Relaxed structures from a DFT study of SiH3N(CH3)2 adsorbed on Si-terminated NiSi2(111) precovered with 1.7 PF3 per nm²

They can include metastable forms and reference structures, such as a clean host or a free molecule. Learned potentials proposed many of the starting structures, and made any amorphous part.

A slab (C2F6H9NNi36P2Si73), relaxed in rev-vdW-DF2 with the first 54 atoms held:
129
Lattice="11.5344 0 0 -5.7672 9.9891 0 0 0 30" pbc="T T F"
Si 0 2.22 6
Si 3.845 2.22 6
Si 7.69 2.22 6
Si -1.922 5.55 6
Si 1.922 5.55 6
Si 5.767 5.55 6
Si -3.845 8.879 6
Si 0 8.879 6
Si 3.845 8.879 6
Ni 1.922 1.11 6.785
Ni 5.767 1.11 6.785
Ni 9.612 1.11 6.785
Ni 0 4.44 6.785
Ni 3.845 4.44 6.785
Ni 7.69 4.44 6.785
Ni -1.922 7.769 6.785
Ni 1.922 7.769 6.785
Ni 5.767 7.769 6.785
Si 0 0 7.57
Si 3.845 0 7.57
Si 7.69 0 7.57
Si -1.922 3.33 7.57
Si 1.922 3.33 7.57
Si 5.767 3.33 7.57
Si -3.845 6.659 7.57
Si 0 6.659 7.57
Si 3.845 6.659 7.57
Si 1.922 1.11 9.139
Si 5.767 1.11 9.139
Si 9.612 1.11 9.139
Si 0 4.44 9.139
Si 3.845 4.44 9.139
Si 7.69 4.44 9.139
Si -1.922 7.769 9.139
Si 1.922 7.769 9.139
Si 5.767 7.769 9.139
Ni 0 0 9.924
Ni 3.845 0 9.924
Ni 7.69 0 9.924
Ni -1.922 3.33 9.924
Ni 1.922 3.33 9.924
Ni 5.767 3.33 9.924
Ni -3.845 6.659 9.924
Ni 0 6.659 9.924
Ni 3.845 6.659 9.924
Si 0 2.22 10.709
Si 3.845 2.22 10.709
Si 7.69 2.22 10.709
Si -1.922 5.55 10.709
Si 1.922 5.55 10.709
Si 5.767 5.55 10.709
Si -3.845 8.879 10.709
Si 0 8.879 10.709
Si 3.845 8.879 10.709
Si -1.892 3.31 12.275
Si 1.958 3.307 12.272
Si 5.799 3.311 12.277
Si -3.814 6.638 12.275
Si 0.033 6.642 12.28
Si 3.88 6.638 12.274
Si -5.738 9.97 12.276
Si -1.89 9.974 12.271
Si 1.955 9.974 12.274
Ni 0.036 2.2 13.057
Ni 3.879 2.197 13.062
Ni 7.723 2.198 13.059
Ni -1.891 5.528 13.062
Ni 1.965 5.522 13.056
Ni 5.799 5.53 13.061
Ni -3.809 8.86 13.054
Ni 0.034 8.871 13.057
Ni 3.876 8.857 13.065
Si 9.647 1.091 13.842
Si 0.039 4.417 13.847
Si 1.953 7.743 13.84
Si 5.806 7.747 13.842
Si -1.884 7.751 13.845
Si 1.96 1.089 13.851
Si 5.805 1.102 13.87
Si 3.891 4.41 13.868
Si 7.717 4.412 13.858
Si 0.052 2.195 15.438
Si -1.899 5.5 15.443
Si 2.026 5.489 15.437
Si -3.783 8.848 15.435
Si 3.886 8.837 15.447
Si 0.055 8.909 15.438
Si 3.887 2.18 15.46
Si 7.755 2.186 15.46
Si 5.818 5.527 15.461
Ni 9.672 1.078 16.134
Ni -1.853 7.743 16.146
Ni 1.956 7.723 16.13
Ni 5.824 7.74 16.133
Ni 1.97 1.073 16.153
Ni 5.822 1.119 16.186
Ni 0.056 4.417 16.151
Ni 3.924 4.388 16.183
Ni 7.731 4.402 16.163
Si 0.057 6.628 16.808
Si -1.867 3.298 16.913
Si 1.966 3.3 16.896
Si -3.785 6.646 16.884
Si 3.887 6.631 16.942
Si 1.976 9.939 16.923
Si -5.717 9.956 16.875
Si -1.863 9.957 16.917
Si 5.832 3.318 16.99
H 3.674 1.848 19.04
H 7.834 2.546 19.046
N 5.877 3.389 19.034
H 5.646 5.513 19.05
H 7.334 4.927 19.201
P -0.238 6.494 19.172
P 3.803 8.801 19.193
H 6.511 1.365 19.297
C 6.861 2.378 19.536
C 6.294 4.747 19.501
H 3.418 4.274 19.648
Si 4.222 3.034 19.745
F -1.544 5.759 19.661
F 0.82 5.717 20.039
F -0.363 7.815 20.016
F 2.581 8.09 19.972
F 9.522 0.176 20.055
F 4.966 8.109 20.074
H 6.983 2.485 20.625
H 6.215 4.805 20.6
H 4.522 2.718 21.173

A slab (C2F6H9NNi36P2Si73), relaxed in rev-vdW-DF2 with the first 54 atoms held:
129
Lattice="11.5344 0 0 -5.7672 9.9891 0 0 0 30" pbc="T T F"
Si 0 2.22 6
Si 3.845 2.22 6
Si 7.69 2.22 6
Si -1.922 5.55 6
Si 1.922 5.55 6
Si 5.767 5.55 6
Si -3.845 8.879 6
Si 0 8.879 6
Si 3.845 8.879 6
Ni 1.922 1.11 6.785
Ni 5.767 1.11 6.785
Ni 9.612 1.11 6.785
Ni 0 4.44 6.785
Ni 3.845 4.44 6.785
Ni 7.69 4.44 6.785
Ni -1.922 7.769 6.785
Ni 1.922 7.769 6.785
Ni 5.767 7.769 6.785
Si 0 0 7.57
Si 3.845 0 7.57
Si 7.69 0 7.57
Si -1.922 3.33 7.57
Si 1.922 3.33 7.57
Si 5.767 3.33 7.57
Si -3.845 6.659 7.57
Si 0 6.659 7.57
Si 3.845 6.659 7.57
Si 1.922 1.11 9.139
Si 5.767 1.11 9.139
Si 9.612 1.11 9.139
Si 0 4.44 9.139
Si 3.845 4.44 9.139
Si 7.69 4.44 9.139
Si -1.922 7.769 9.139
Si 1.922 7.769 9.139
Si 5.767 7.769 9.139
Ni 0 0 9.924
Ni 3.845 0 9.924
Ni 7.69 0 9.924
Ni -1.922 3.33 9.924
Ni 1.922 3.33 9.924
Ni 5.767 3.33 9.924
Ni -3.845 6.659 9.924
Ni 0 6.659 9.924
Ni 3.845 6.659 9.924
Si 0 2.22 10.709
Si 3.845 2.22 10.709
Si 7.69 2.22 10.709
Si -1.922 5.55 10.709
Si 1.922 5.55 10.709
Si 5.767 5.55 10.709
Si -3.845 8.879 10.709
Si 0 8.879 10.709
Si 3.845 8.879 10.709
Si -1.893 3.31 12.272
Si 1.958 3.31 12.274
Si 5.799 3.311 12.28
Si -3.815 6.637 12.272
Si 0.034 6.642 12.281
Si 3.879 6.638 12.274
Si -5.738 9.971 12.278
Si -1.888 9.972 12.273
Si 1.956 9.974 12.273
Ni 0.033 2.206 13.056
Ni 3.878 2.197 13.063
Ni 7.728 2.199 13.065
Ni -1.895 5.526 13.055
Ni 1.965 5.524 13.059
Ni 5.801 5.532 13.066
Ni -3.808 8.856 13.05
Ni 0.037 8.871 13.058
Ni 3.875 8.856 13.059
Si 1.958 1.088 13.843
Si 0.036 4.426 13.844
Si -1.879 7.747 13.836
Si 1.954 7.743 13.845
Si 5.805 7.749 13.85
Si 5.806 1.101 13.868
Si 9.649 1.088 13.853
Si 3.891 4.411 13.867
Si 7.718 4.414 13.861
Si 0.048 2.236 15.432
Si -1.91 5.494 15.434
Si 2.026 5.491 15.441
Si -3.751 8.828 15.424
Si 3.86 8.822 15.438
Si 0.058 8.906 15.439
Si 3.881 2.176 15.46
Si 7.762 2.182 15.464
Si 5.816 5.536 15.464
Ni 1.961 1.068 16.141
Ni -1.845 7.736 16.141
Ni 5.822 1.111 16.183
Ni 9.678 1.071 16.158
Ni 0.051 4.431 16.153
Ni 3.92 4.39 16.183
Ni 7.725 4.401 16.17
Ni 1.962 7.724 16.153
Ni 5.821 7.751 16.154
Si 0.055 6.629 16.79
Si -5.712 9.958 16.787
Si -1.867 3.302 16.943
Si 1.96 3.292 16.919
Si -3.78 6.649 16.906
Si 1.981 9.947 16.925
Si -1.874 9.958 16.935
Si 5.823 3.311 16.974
Si 3.898 6.628 16.951
H 3.636 1.861 19.043
H 7.792 2.481 19.048
N 5.86 3.368 19.038
H 5.685 5.493 19.062
P -0.031 6.705 19.128
P -5.688 9.969 19.135
H 7.358 4.866 19.199
H 6.44 1.329 19.277
C 6.814 2.33 19.534
C 6.316 4.71 19.509
H 3.417 4.306 19.637
Si 4.195 3.051 19.735
F -0.031 8.115 19.834
F 0.136 1.369 19.885
F -1.269 6.058 19.864
F -4.496 9.246 19.876
F 4.641 9.315 19.916
F 1.126 6.019 19.953
H 6.93 2.421 20.625
H 6.248 4.763 20.609
H 4.483 2.739 21.169

A slab (C2F6H9NNi36P2Si73), relaxed in rev-vdW-DF2 with the first 54 atoms held:
129
Lattice="11.5344 0 0 -5.7672 9.9891 0 0 0 30" pbc="T T F"
Si 0 2.22 6
Si 3.845 2.22 6
Si 7.69 2.22 6
Si -1.922 5.55 6
Si 1.922 5.55 6
Si 5.767 5.55 6
Si -3.845 8.879 6
Si 0 8.879 6
Si 3.845 8.879 6
Ni 1.922 1.11 6.785
Ni 5.767 1.11 6.785
Ni 9.612 1.11 6.785
Ni 0 4.44 6.785
Ni 3.845 4.44 6.785
Ni 7.69 4.44 6.785
Ni -1.922 7.769 6.785
Ni 1.922 7.769 6.785
Ni 5.767 7.769 6.785
Si 0 0 7.57
Si 3.845 0 7.57
Si 7.69 0 7.57
Si -1.922 3.33 7.57
Si 1.922 3.33 7.57
Si 5.767 3.33 7.57
Si -3.845 6.659 7.57
Si 0 6.659 7.57
Si 3.845 6.659 7.57
Si 1.922 1.11 9.139
Si 5.767 1.11 9.139
Si 9.612 1.11 9.139
Si 0 4.44 9.139
Si 3.845 4.44 9.139
Si 7.69 4.44 9.139
Si -1.922 7.769 9.139
Si 1.922 7.769 9.139
Si 5.767 7.769 9.139
Ni 0 0 9.924
Ni 3.845 0 9.924
Ni 7.69 0 9.924
Ni -1.922 3.33 9.924
Ni 1.922 3.33 9.924
Ni 5.767 3.33 9.924
Ni -3.845 6.659 9.924
Ni 0 6.659 9.924
Ni 3.845 6.659 9.924
Si 0 2.22 10.709
Si 3.845 2.22 10.709
Si 7.69 2.22 10.709
Si -1.922 5.55 10.709
Si 1.922 5.55 10.709
Si 5.767 5.55 10.709
Si -3.845 8.879 10.709
Si 0 8.879 10.709
Si 3.845 8.879 10.709
Si -1.892 3.326 12.28
Si 1.95 3.31 12.265
Si 5.8 3.31 12.267
Si -3.804 6.648 12.274
Si 0.028 6.645 12.278
Si 3.88 6.647 12.267
Si -5.723 9.964 12.281
Si -1.891 9.962 12.275
Si 1.94 9.96 12.28
Ni 0.03 2.201 13.043
Ni 3.873 2.202 13.038
Ni 7.726 2.193 13.028
Ni 1.967 5.528 13.05
Ni 5.803 5.533 13.04
Ni -1.888 5.559 13.109
Ni -3.788 8.848 13.107
Ni 0.01 8.845 13.116
Ni 3.878 8.864 13.052
Si 1.951 1.094 13.836
Si 5.805 1.097 13.832
Si 9.65 1.092 13.846
Si 0.04 4.417 13.832
Si 3.889 4.417 13.839
Si 7.724 4.407 13.838
Si 1.963 7.75 13.847
Si 5.799 7.754 13.842
Si -1.891 7.752 14.004
Si 0.047 2.192 15.43
Si 3.857 2.198 15.395
Si 7.761 2.164 15.407
Si 1.995 5.513 15.408
Si 5.798 5.551 15.393
Si 3.888 8.867 15.44
Si -1.889 5.563 15.509
Si -3.767 8.837 15.519
Si 0.017 8.85 15.521
Ni 1.957 1.091 16.129
Ni 5.816 1.105 16.12
Ni 0.049 4.412 16.115
Ni 7.725 4.392 16.129
Ni 1.977 7.747 16.137
Ni 5.803 7.75 16.136
Ni 9.665 1.091 16.157
Ni 3.903 4.411 16.153
Ni -1.877 7.742 16.518
Si 5.811 3.305 16.797
Si -1.881 3.302 16.896
Si 1.967 3.313 16.893
Si 0.175 6.557 16.928
Si 3.891 6.63 16.891
Si -5.734 9.973 16.913
Si 1.971 9.982 16.941
Si 3.897 0.152 16.995
Si 7.587 6.537 16.985
P -1.897 7.746 18.664
H -1.424 3.309 19.003
P 5.908 3.232 19.171
H 1.62 0.972 19.464
F -1.889 6.366 19.465
F -3.083 8.418 19.483
F -0.706 8.42 19.477
F 7.138 2.498 19.821
F 5.974 4.597 19.947
F 4.74 2.533 19.96
H 5.12 9.849 19.995
H 1.974 2.519 20.28
C 1.467 1.55 20.396
Si -0.764 3.224 20.398
H 0.224 4.336 20.471
N 0.057 1.746 20.693
C 10.862 0.503 20.897
H 9.809 0.706 21.141
H 1.957 0.996 21.217
H -1.891 3.365 21.366
H 5.539 9.919 21.73

A slab (C2F6H9NNi36P2Si73), relaxed in rev-vdW-DF2 with the first 54 atoms held:
129
Lattice="11.5344 0 0 -5.7672 9.9891 0 0 0 30" pbc="T T F"
Si 0 2.22 6
Si 3.845 2.22 6
Si 7.69 2.22 6
Si -1.922 5.55 6
Si 1.922 5.55 6
Si 5.767 5.55 6
Si -3.845 8.879 6
Si 0 8.879 6
Si 3.845 8.879 6
Ni 1.922 1.11 6.785
Ni 5.767 1.11 6.785
Ni 9.612 1.11 6.785
Ni 0 4.44 6.785
Ni 3.845 4.44 6.785
Ni 7.69 4.44 6.785
Ni -1.922 7.769 6.785
Ni 1.922 7.769 6.785
Ni 5.767 7.769 6.785
Si 0 0 7.57
Si 3.845 0 7.57
Si 7.69 0 7.57
Si -1.922 3.33 7.57
Si 1.922 3.33 7.57
Si 5.767 3.33 7.57
Si -3.845 6.659 7.57
Si 0 6.659 7.57
Si 3.845 6.659 7.57
Si 1.922 1.11 9.139
Si 5.767 1.11 9.139
Si 9.612 1.11 9.139
Si 0 4.44 9.139
Si 3.845 4.44 9.139
Si 7.69 4.44 9.139
Si -1.922 7.769 9.139
Si 1.922 7.769 9.139
Si 5.767 7.769 9.139
Ni 0 0 9.924
Ni 3.845 0 9.924
Ni 7.69 0 9.924
Ni -1.922 3.33 9.924
Ni 1.922 3.33 9.924
Ni 5.767 3.33 9.924
Ni -3.845 6.659 9.924
Ni 0 6.659 9.924
Ni 3.845 6.659 9.924
Si 0 2.22 10.709
Si 3.845 2.22 10.709
Si 7.69 2.22 10.709
Si -1.922 5.55 10.709
Si 1.922 5.55 10.709
Si 5.767 5.55 10.709
Si -3.845 8.879 10.709
Si 0 8.879 10.709
Si 3.845 8.879 10.709
Si -1.889 3.315 12.273
Si 1.955 3.313 12.271
Si 5.796 3.312 12.272
Si -3.809 6.64 12.275
Si 0.034 6.64 12.282
Si 3.875 6.639 12.274
Si -5.736 9.967 12.277
Si -1.887 9.966 12.275
Si 1.953 9.966 12.274
Ni 7.723 2.199 13.042
Ni 0.037 2.203 13.054
Ni 3.876 2.197 13.051
Ni -1.887 5.53 13.07
Ni 1.963 5.527 13.072
Ni 5.8 5.532 13.051
Ni -3.805 8.858 13.062
Ni 0.038 8.859 13.071
Ni 3.872 8.852 13.066
Si 1.955 1.087 13.846
Si 5.805 1.09 13.842
Si 9.651 1.087 13.824
Si 7.723 4.415 13.844
Si 5.805 7.751 13.841
Si 0.039 4.42 13.862
Si 3.886 4.415 13.855
Si -1.881 7.747 13.874
Si 1.954 7.74 13.88
Si 0.057 2.198 15.433
Si 3.865 2.171 15.425
Si 7.768 2.169 15.415
Si 5.821 5.555 15.428
Si -1.884 5.514 15.468
Si 1.994 5.506 15.472
Si -3.778 8.838 15.451
Si 3.876 8.832 15.454
Si 0.058 8.865 15.473
Ni 5.822 1.098 16.14
Ni 9.671 1.075 16.113
Ni 7.73 4.401 16.145
Ni 5.821 7.743 16.139
Ni 1.968 1.075 16.155
Ni 0.054 4.414 16.164
Ni 3.916 4.396 16.161
Ni -1.855 7.733 16.183
Ni 1.953 7.719 16.191
Si 5.825 3.297 16.801
Si -1.881 3.284 16.876
Si 1.978 3.296 16.91
Si -3.8 6.626 16.925
Si 3.906 6.625 16.932
Si -5.718 9.961 16.871
Si -1.864 9.972 16.904
Si 1.978 9.967 16.935
Si 0.032 6.611 16.984
H -2.055 5.791 19.032
N -0.044 6.509 19.028
H 0.318 9.185 19.023
H 1.516 5.069 19.073
P 5.916 3.215 19.17
H -0.793 4.525 19.182
H 2.061 6.767 19.247
P 4.096 9.211 19.328
C -1.086 5.539 19.486
C 1.287 6.046 19.529
H -1.93 8.294 19.675
F 7.168 2.531 19.834
Si -0.457 8.149 19.752
F 9.968 0.711 19.913
F 4.771 2.45 19.939
F 5.902 4.569 19.974
F 5.33 8.602 20.155
F 2.959 8.719 20.377
H -1.171 5.576 20.585
H 1.259 5.943 20.624
H -0.016 8.026 21.171

A slab (C2F6H9NNi36P2Si73), relaxed in rev-vdW-DF2 with the first 54 atoms held:
129
Lattice="11.5344 0 0 -5.7672 9.9891 0 0 0 30" pbc="T T F"
Si 0 2.22 6
Si 3.845 2.22 6
Si 7.69 2.22 6
Si -1.922 5.55 6
Si 1.922 5.55 6
Si 5.767 5.55 6
Si -3.845 8.879 6
Si 0 8.879 6
Si 3.845 8.879 6
Ni 1.922 1.11 6.785
Ni 5.767 1.11 6.785
Ni 9.612 1.11 6.785
Ni 0 4.44 6.785
Ni 3.845 4.44 6.785
Ni 7.69 4.44 6.785
Ni -1.922 7.769 6.785
Ni 1.922 7.769 6.785
Ni 5.767 7.769 6.785
Si 0 0 7.57
Si 3.845 0 7.57
Si 7.69 0 7.57
Si -1.922 3.33 7.57
Si 1.922 3.33 7.57
Si 5.767 3.33 7.57
Si -3.845 6.659 7.57
Si 0 6.659 7.57
Si 3.845 6.659 7.57
Si 1.922 1.11 9.139
Si 5.767 1.11 9.139
Si 9.612 1.11 9.139
Si 0 4.44 9.139
Si 3.845 4.44 9.139
Si 7.69 4.44 9.139
Si -1.922 7.769 9.139
Si 1.922 7.769 9.139
Si 5.767 7.769 9.139
Ni 0 0 9.924
Ni 3.845 0 9.924
Ni 7.69 0 9.924
Ni -1.922 3.33 9.924
Ni 1.922 3.33 9.924
Ni 5.767 3.33 9.924
Ni -3.845 6.659 9.924
Ni 0 6.659 9.924
Ni 3.845 6.659 9.924
Si 0 2.22 10.709
Si 3.845 2.22 10.709
Si 7.69 2.22 10.709
Si -1.922 5.55 10.709
Si 1.922 5.55 10.709
Si 5.767 5.55 10.709
Si -3.845 8.879 10.709
Si 0 8.879 10.709
Si 3.845 8.879 10.709
Si -1.892 3.31 12.273
Si 1.958 3.309 12.274
Si 5.8 3.311 12.28
Si -3.814 6.637 12.272
Si 0.034 6.641 12.281
Si 3.879 6.637 12.274
Si -5.738 9.971 12.278
Si -1.888 9.972 12.273
Si 1.956 9.973 12.273
Ni 0.033 2.205 13.056
Ni 3.879 2.197 13.062
Ni 7.728 2.198 13.065
Ni -1.895 5.525 13.056
Ni 1.965 5.523 13.059
Ni 5.801 5.532 13.066
Ni -3.808 8.856 13.05
Ni 0.037 8.87 13.058
Ni 3.874 8.855 13.059
Si 1.959 1.088 13.842
Si 0.036 4.425 13.844
Si -1.879 7.747 13.836
Si 1.953 7.742 13.845
Si 5.806 1.101 13.868
Si 9.649 1.087 13.853
Si 3.891 4.411 13.868
Si 7.718 4.414 13.861
Si 5.805 7.749 13.85
Si 0.048 2.235 15.432
Si -1.91 5.494 15.434
Si 2.026 5.489 15.441
Si -3.751 8.827 15.424
Si 3.858 8.82 15.437
Si 0.058 8.905 15.438
Si 3.882 2.176 15.459
Si 7.763 2.182 15.464
Si 5.817 5.536 15.464
Ni 1.963 1.068 16.14
Ni -1.845 7.735 16.142
Ni 5.823 1.11 16.183
Ni 9.679 1.07 16.159
Ni 0.051 4.429 16.152
Ni 3.921 4.39 16.183
Ni 7.726 4.401 16.17
Ni 1.96 7.723 16.153
Ni 5.821 7.751 16.155
Si 0.055 6.628 16.79
Si -5.712 9.957 16.788
Si -1.867 3.3 16.942
Si 1.96 3.291 16.918
Si -3.781 6.648 16.907
Si 1.981 9.946 16.925
Si -1.873 9.957 16.934
Si 5.823 3.309 16.973
Si 3.898 6.628 16.951
H 3.637 1.858 19.044
H 7.794 2.478 19.041
N 5.863 3.366 19.036
P 0.105 0.003 19.135
H 5.689 5.492 19.055
P -0.049 6.674 19.126
H 7.361 4.863 19.202
H 6.443 1.328 19.281
C 6.818 2.329 19.532
C 6.317 4.709 19.507
H 3.419 4.3 19.638
Si 4.2 3.046 19.736
F -1.29 6.01 19.84
F 0.177 1.4 19.867
F -0.06 8.073 19.856
F -4.465 9.273 19.87
F 4.673 9.354 19.938
F 1.105 5.98 19.951
H 6.94 2.424 20.622
H 6.244 4.764 20.607
H 4.49 2.734 21.169
